## tetragonal Ba3Bi2 in I-42d
r²SCAN+rVV10 results
bulk modulus: 24 GPa